First-principles data

LAK on r²SCAN geometries gives a Zn atom (neighbours O at 1.93, 1.98, 2.05 and 2.20 Å; nearest metal Ga at 2.78 Å; 1.87 Å from the defect) at an O vacancy (charge +1; the missing O was bonded to 1 In, 1 Ga and 2 Zn; nearest metals Zn at 1.9 Å, Ga at 2.0 Å, In at 2.5 Å, Zn at 2.9 Å and Ga at 3.7 Å) in a-InGaZnO$_4$ model prepared by cooling at 3 K/ps (remark: not checked against measurements; a learned potential made the glass; the isotropic part lacks core polarization; this form is never the stable one in HSE06) an isotropic HFCC of ⁶⁷Zn of 29.3 MHz, a principal ⁶⁷Zn hyperfine coupling constant of smallest magnitude of 21.3 MHz, a ⁶⁷Zn hyperfine tensor eigenvalue of second-largest magnitude of 27.1 MHz and a ⁶⁷Zn HFC tensor principal value of greatest magnitude of 39.4 MHz.
HSE06 on r²SCAN geometries predicts that a Zn atom (neighbours O at 1.93, 1.97 and 2.01 Å; nearest metal Zn at 2.93 Å; 1.97 Å from the defect) at an O vacancy (charge +1; the missing O was bonded to 2 Ga and 1 Zn; nearest metals Ga at 1.6 Å, Zn at 2.0 Å, Ga at 2.9 Å, Zn at 3.0 Å and Ga at 3.4 Å) in a-Ga-Zn-O (cation ratio Ga:Zn = 1:5) (remark: not checked against measurements; a learned potential made the glass; the isotropic part lacks core polarization; this form is never the stable one in HSE06) has an isotropic HFCC of ⁶⁷Zn of 53.6 MHz, a principal ⁶⁷Zn hyperfine coupling constant of smallest magnitude of 47.1 MHz, a ⁶⁷Zn hyperfine tensor eigenvalue of second-largest magnitude of 48.4 MHz and a ⁶⁷Zn HFC tensor principal value of greatest magnitude of 65.2 MHz.
LAK on r²SCAN geometries gives a Zn atom (neighbours O at 1.91, 1.91 and 1.93 Å; nearest metal Zn at 2.91 Å; 2.23 Å from the defect) at an O vacancy (charge +1; the missing O was bonded to 2 Ga and 1 Zn; nearest metals Ga at 1.8 Å, Zn at 2.2 Å, Ga at 2.9 Å, Zn at 2.9 Å and Ga at 3.2 Å) in amorphous Ga-Zn oxide (Ga:Zn = 1:1) (remark: not checked against measurements; a learned potential made the glass; the isotropic part lacks core polarization; this form is never the stable one in HSE06) an isotropic HFCC of ⁶⁷Zn of 21.5 MHz, a principal ⁶⁷Zn hyperfine coupling constant of smallest magnitude of 16.1 MHz, a ⁶⁷Zn hyperfine tensor eigenvalue of second-largest magnitude of 20.6 MHz and a ⁶⁷Zn HFC tensor principal value of greatest magnitude of 27.9 MHz.
r2SCAN meta-GGA predicts that a Zn atom (neighbours O at 1.84, 1.85 and 2.06 Å; nearest metal In at 2.81 Å; 1.91 Å from the defect) at an O vacancy (charge +1; the missing O was bonded to 3 In and 1 Zn; nearest metals Zn at 1.9 Å, In at 2.1 Å, In at 2.4 Å, In at 2.7 Å and Zn at 3.6 Å) in amorphous multicomponent oxide with In, Ga and Zn cations in a mole ratio of 1:1:2 (remark: not checked against measurements; a learned potential made the glass; it may ionize in a larger cell; the isotropic part lacks core polarization; this form is never the stable one in HSE06) has an isotropic HFCC of ⁶⁷Zn of 28.8 MHz, a principal ⁶⁷Zn hyperfine coupling constant of smallest magnitude of 20.1 MHz, a ⁶⁷Zn hyperfine tensor eigenvalue of second-largest magnitude of 27.9 MHz and a ⁶⁷Zn HFC tensor principal value of greatest magnitude of 38.3 MHz.
HSE06 on r²SCAN geometries predicts that a Zn atom (neighbours O at 1.95, 1.97, 1.97 and 1.98 Å; nearest metal Zn at 2.85 Å; 3.56 Å from the defect) at interstitial H (charge 0; as H on metal; nearest metals Zn at 1.7 Å, Zn at 1.9 Å, Ga at 2.9 Å, Zn at 3.6 Å and Ga at 3.7 Å) in a-Ga-Zn-O (cation ratio Ga:Zn = 1:2) (remark: a learned potential made the glass; the structure isn't a minimum in HSE06; the isotropic part lacks core polarization; this form is never the stable one in HSE06) has an isotropic HFCC of ⁶⁷Zn of -3.5 MHz, a principal ⁶⁷Zn hyperfine coupling constant of smallest magnitude of -3.2 MHz, a ⁶⁷Zn hyperfine tensor eigenvalue of second-largest magnitude of -3.4 MHz and a ⁶⁷Zn HFC tensor principal value of greatest magnitude of -4.0 MHz.
HSE06 on r²SCAN geometries predicts that a Zn atom (neighbours O at 1.93, 1.98, 2.04 and 2.09 Å; nearest metal Ga at 2.81 Å; 4.63 Å from the defect) at an O vacancy (charge +1; the missing O was bonded to 2 Ga and 1 Zn; nearest metals Ga at 1.9 Å, Zn at 2.3 Å, Ga at 2.4 Å, Ga at 2.9 Å and Ga at 3.3 Å) in a-Ga-Zn-O (cation ratio Ga:Zn = 2:1) (remark: not checked against measurements; a learned potential made the glass; the isotropic part lacks core polarization; this form is never the stable one in HSE06) has an isotropic HFCC of ⁶⁷Zn of 9.7 MHz, a principal ⁶⁷Zn hyperfine coupling constant of smallest magnitude of 9.4 MHz, a ⁶⁷Zn hyperfine tensor eigenvalue of second-largest magnitude of 9.8 MHz and a ⁶⁷Zn HFC tensor principal value of greatest magnitude of 10.0 MHz.
LAK on r²SCAN geometries predicts that a Zn atom (neighbours O at 2.01, 2.02, 2.09 and 2.10 Å; H at 1.94 Å; nearest metal Ga at 2.89 Å; 1.94 Å from the defect) at interstitial H (charge 0; as H on metal; nearest metals Zn at 1.9 Å, In at 2.2 Å, Ga at 2.2 Å, Ga at 3.1 Å and Ga at 3.3 Å) in amorphous In-Ga-Zn oxide (In:Ga:Zn = 1:3:2) (remark: a learned potential made the glass; the structure isn't a minimum in HSE06; the isotropic part lacks core polarization; this form is never the stable one in HSE06) has an isotropic HFCC of ⁶⁷Zn of -17.3 MHz, a principal ⁶⁷Zn hyperfine coupling constant of smallest magnitude of -9.4 MHz, a ⁶⁷Zn hyperfine tensor eigenvalue of second-largest magnitude of -19.9 MHz and a ⁶⁷Zn HFC tensor principal value of greatest magnitude of -22.5 MHz.
r2SCAN meta-GGA gives a Zn atom (neighbours O at 1.94, 1.94 and 1.97 Å; nearest metal Ga at 2.62 Å; 5.56 Å from the defect) at an O vacancy holding one H (charge 0; as H on metal; the missing O was bonded to 2 Ga and 2 Zn; nearest metals Zn at 1.8 Å, Zn at 2.2 Å, Ga at 2.7 Å, Ga at 3.1 Å and Ga at 3.4 Å) in amorphous multicomponent oxide with In, Ga and Zn cations in a mole ratio of 1:3:6 (remark: not checked against measurements; a learned potential made the glass; the isotropic part lacks core polarization; this form is never the stable one in HSE06) an isotropic HFCC of ⁶⁷Zn of 121 MHz, a principal ⁶⁷Zn hyperfine coupling constant of smallest magnitude of 109 MHz, a ⁶⁷Zn hyperfine tensor eigenvalue of second-largest magnitude of 118 MHz and a ⁶⁷Zn HFC tensor principal value of greatest magnitude of 135 MHz.
r2SCAN meta-GGA predicts that a Zn atom (neighbours O at 1.94, 1.99 and 2.01 Å; H at 1.70 Å; nearest metal Zn at 2.90 Å; 1.7 Å from the defect) at interstitial H (charge 0; as H on metal; nearest metals Zn at 1.7 Å, Zn at 1.7 Å, Zn at 2.6 Å, Zn at 2.8 Å and Zn at 3.1 Å) in amorphous multicomponent oxide with In, Ga and Zn cations in a mole ratio of 2:1:3 (remark: a learned potential made the glass; the isotropic part lacks core polarization; this form is never the stable one in HSE06) has an isotropic HFCC of ⁶⁷Zn of -33.0 MHz, a principal ⁶⁷Zn hyperfine coupling constant of smallest magnitude of -22.8 MHz, a ⁶⁷Zn hyperfine tensor eigenvalue of second-largest magnitude of -31.5 MHz and a ⁶⁷Zn HFC tensor principal value of greatest magnitude of -44.6 MHz.
HSE06 on r²SCAN geometries gives a Zn atom (neighbours O at 2.01, 2.02, 2.02 and 2.11 Å; H at 1.80 Å; nearest metal Zn at 2.77 Å; 1.8 Å from the defect) at interstitial H (charge 0; as H on metal; nearest metals Zn at 1.8 Å, Zn at 1.8 Å, Zn at 2.4 Å, Zn at 3.0 Å and Zn at 3.1 Å) in a-In-Zn-O (cation ratio In:Zn = 1:3) (remark: a learned potential made the glass; the structure isn't a minimum in HSE06; the isotropic part lacks core polarization; this form is never the stable one in HSE06) an isotropic HFCC of ⁶⁷Zn of -16.5 MHz, a principal ⁶⁷Zn hyperfine coupling constant of smallest magnitude of -2.3 MHz, a ⁶⁷Zn hyperfine tensor eigenvalue of second-largest magnitude of -19.9 MHz and a ⁶⁷Zn HFC tensor principal value of greatest magnitude of -27.3 MHz.
HSE06 on r²SCAN geometries gives a Zn atom (neighbours O at 1.96, 1.97, 1.97 and 2.14 Å; H at 1.73 Å; nearest metal Zn at 2.65 Å; 1.73 Å from the defect) at interstitial H (charge 0; as H on metal; nearest metals Zn at 1.7 Å, Zn at 1.7 Å, In at 3.0 Å, Ga at 3.3 Å and Zn at 3.7 Å) in amorphous multicomponent oxide with In, Ga and Zn cations in a mole ratio of 5:1:6 (remark: a learned potential made the glass; the structure isn't a minimum in HSE06; the isotropic part lacks core polarization; this form is never the stable one in HSE06) an isotropic HFCC of ⁶⁷Zn of -53.8 MHz, a principal ⁶⁷Zn hyperfine coupling constant of smallest magnitude of -35.8 MHz, a ⁶⁷Zn hyperfine tensor eigenvalue of second-largest magnitude of -55.0 MHz and a ⁶⁷Zn HFC tensor principal value of greatest magnitude of -70.7 MHz.